DFT-r2SCAN predicts that tetragonal Na2PbSCl2 in I4/mmm (remark: without LO-TO splitting) has a top zone-centre optical mode of 194 cm⁻¹.
r2SCAN+rVV10 predicts that monoclinic tin(II) bromide iodide in P21/c (remark: without LO-TO splitting) has a top zone-centre optical mode of 167 cm⁻¹.